Simulation summary

rev-vdW-DF2 run on tenorite (cupric oxide) finished: magnetic moment = 0.00 μB per atom